Computed values

Calculations on ZrVC2 (P4/mmm) with GGA-PBEsol yield a volume per atom of 11 Å^3/atom.
With PET-OMat-S (machine-learned potential), we obtain for ZrTi2PtSi4 (Pm) a lowest zone-center optical phonon frequency (negative if imaginary) of 84.01 cm^-1.
With PET-OMat-S (machine-learned potential), we obtain for PbHgSSe (Pmm2) a volume per atom of 33 Å^3/atom.
With GGA-PBE, we obtain for Mg2TiSiO6 (R3) a bulk modulus B of 173 GPa.